## tetragonal Ba2O6PbZr [P4/nbm, no. 125]
r²SCAN results
magnetization M: 0.00 μB/atom

## orthorhombic Hg7O36Sr5Ti12 [Imm2, no. 44]
r²SCAN results
computed Kane energy E_P of the lowest direct interband transition: 0.19 eV